Calculated properties

According to DFT (PBE), a (010) film of GaLi2 (about 9 Å thick, with Cd for the outermost Li) (remark: doubtful) has a DOS near EF (about ±0.2 eV) of 0.459 states/eV per atom.
According to rev-vdW-DF2, the (100) surface of W2MoGe2Si4 (space group Fmm2) (4.6 Å film) has a DOS near EF (about ±0.2 eV) of 0.615 states/eV per atom.
At the DFT (PBEsol) level, the (0001) surface of Mn3Pt (space group P63/mmc) (4.0 Å film) (remark: doubtful) shows a DOS near EF (about ±0.2 eV) of 1.327 states/eV per atom.
At the RPBE level, an orthorhombic PtSi(010) slab (space group Pnma) (7.2 Å film) (remark: doubtful) shows a DOS near EF (about ±0.2 eV) of 0.360 states/eV per atom.
According to DFT (PBEsol), ZrTi4N5 (space group I4/m) has a DOS near EF (about ±0.2 eV) of 0.407 states/eV per atom.
At the r2SCAN meta-GGA level, a LaOs2Si2(100) slab (space group I4/mmm) (8.4 Å film) shows a DOS near EF (about ±0.2 eV) of 0.824 states/eV per atom.
According to DFT (PBEsol), an ordered W0.5Mo0.5Ge0.5Si1.5(110) slab (space group P4mm) (6.8 Å film) has a DOS near EF (about ±0.2 eV) of 0.670 states/eV per atom.
At the r2SCAN meta-GGA level, a (11-20) film of CoPt (about 8 Å thick ({110} on the underlying cubic axes)) shows a DOS near EF (about ±0.2 eV) of 0.951 states/eV per atom, a spin polarization near the Fermi level of -71.07 % and a largest local spin magnetic moment μ_spin of 2.164 μB.
At the DFT (PBEsol) level, an IS4Ti2Y(101) slab (space group P4/mmm) (4.1 Å film) shows a DOS near EF (about ±0.2 eV) of 0.821 states/eV per atom.
According to r2SCAN meta-GGA, a STi(10-10) slab (space group P63/mmc) (8.5 Å film) has a DOS near EF (about ±0.2 eV) of 1.063 states/eV per atom.
At the DFT (PBEsol) level, a (100) film of ordered Ba0.8Sr0.2 (about 11 Å thick ({210} on the underlying cubic axes), with Ca for the outermost Ba) shows a DOS near EF (about ±0.2 eV) of 1.182 states/eV per atom.
According to DFT (PBEsol), a beta-B2Mo(11-20) slab (7.5 Å film) has a DOS near EF (about ±0.2 eV) of 0.450 states/eV per atom.
According to DFT-LDA, TiMoFe2 (space group P4/mmm) has a DOS near EF (about ±0.2 eV) of 1.009 states/eV per atom, a Fermi-surface average of vF of 2.699 10⁵ m/s, a spin polarization near the Fermi level of 37.45 % and a largest local spin magnetic moment μ_spin of 0.951 μB.
According to r2SCAN meta-GGA, the (100) surface of Ti5NbN6 (space group C2/m) (4.5 Å film) (remark: doubtful) has a DOS near EF (about ±0.2 eV) of 0.495 states/eV per atom.
According to LDA (VWN), SbScSeTe2 (space group R3m) (remark: doubtful) has a DOS near EF (about ±0.2 eV) of 0.022 states/eV per atom.
At the DFT (PBEsol) level, an IrRu3(100) slab (space group Imm2) (6.7 Å film) shows a DOS near EF (about ±0.2 eV) of 1.302 states/eV per atom.
According to r2SCAN meta-GGA, a B4Fe2Mo(001) slab (space group Immm) (12.5 Å film) has a DOS near EF (about ±0.2 eV) of 0.355 states/eV per atom, a spin polarization near the Fermi level of -40.46 % and a largest local spin magnetic moment μ_spin of 1.982 μB.
According to DFT (PBE), a CNTi2(001) slab (space group Pmmn) (6.0 Å film) has a DOS near EF (about ±0.2 eV) of 0.630 states/eV per atom.
According to DFT (PBE), rock-salt LaSe (space group Fm-3m) has a DOS near EF (about ±0.2 eV) of 0.589 states/eV per atom and a Fermi-surface average of vF of 7.002 10⁵ m/s.
At the DFT (PBE) level, an ordered Ta0.5Nb0.5N(100) slab (space group Imm2) (5.9 Å film) shows a DOS near EF (about ±0.2 eV) of 0.643 states/eV per atom.
At the DFT-LDA level, a B20 NiSi(001) slab (space group P213) (6.8 Å film) shows a DOS near EF (about ±0.2 eV) of 0.372 states/eV per atom.
At the RPBE level, an ordered Ta0.25Nb0.75Ru(010) slab (space group Cmmm) (18.0 Å film) shows a DOS near EF (about ±0.2 eV) of 0.875 states/eV per atom.
At the DFT (PBE) level, a CrGeTe2(10-10) slab (space group P-3m1) (10.8 Å film) shows a DOS near EF (about ±0.2 eV) of 0.349 states/eV per atom, a spin polarization near the Fermi level of 92.11 % and a largest local spin magnetic moment μ_spin of 3.654 μB.
According to rev-vdW-DF2, the (110) surface plane of osbornite (NTi) (6.0 Å film) has a DOS near EF (about ±0.2 eV) of 0.543 states/eV per atom.